CrAlSe₃ [Cmc2₁, #36], neutral interstitial Cr, 30 atoms per supercell, pure elements as reference
functional: hybrid DFT (HSE06)
remark: doubtful: it includes the strain energy of another functional's geometry
defect formation energy: 0.4 eV